r2SCAN+rVV10 gives an F atom (bonded to W) of intact adsorbed WF6 on bare Co(0001) (coverage 1.19 per nm²) (remark: partly dissociated, with a bond stretched by over 18%) a length of the F–W bond of 1.87 Å and a z − z(top heavy atom of the adsorbate-free surface) of 3.8 Å.